Simulation summary

Q: What does PBEsol ΔSCF on r2SCAN+rVV10 geometries give for a surface Ta atom (bonded to 5 N, and to N of the adsorbate; 0.5 Å below the adsorbate-free surface's top heavy atom) beside intact adsorbed N2 on TaN(100) (cubic, clean, distorted) (areal coverage of 0.65 per square nanometer) (remark: its lab check passed, but had no case like this; the thin slab distorts; the surface is metastable, as it has a lower form; the slab is probably too thin, so it may be 0.4 eV off)?
A: The binding energy offset of the tantalum 4f7/2 photoemission peak from the substrate's own peak is -0.25 eV.